DFT results

Formula & Symmetry & Method & Result \\
\hline
Sr2SnSe3F2 & Pnma & r2SCAN & electron Frohlich coupling 2.12; electron polaron binding 62 meV; electron polaron mass 0.91 m_e; mean longitudinal polar phonon 28 meV \\
MgSrBaAsP & Cmc2$_1$ & r2SCAN+rVV10 and r2SCAN & electron Frohlich coupling 0.982; electron polaron binding 28 meV; electron polaron mass 0.46 m_e; hole Frohlich coupling 1.26; hole polaron binding 36 meV; hole polaron mass 0.91 m_e \\
CrLiRbO$_4$ & P31c & r2SCAN & electron Frohlich coupling 13.2; hole Frohlich coupling 7.76; mean longitudinal polar phonon 40 meV \\
K2PtH6 & Fm-3m & r2SCAN & electron Frohlich coupling 3.20; electron polaron binding 103 meV; electron polaron mass 1.1 m_e; mean longitudinal polar phonon 31 meV \\